Computed values

We ran LAK on r2SCAN geometries on GaAs (F-43m) with F on 6.25% of the As sites (1.4×10²¹ cm⁻³) (non-SOC calculation, ordered array of charge-neutral dopants, local symmetry C_2v, undoped lattice constants from r2SCAN) (remark: not checked against measurements; the host is distorted throughout the cell) and found that its energy of the conduction valley at L relative to the band edge (undoped host) is 0.276 eV and its change on doping in the energy of the conduction valley at L relative to the band edge is -0.009 eV.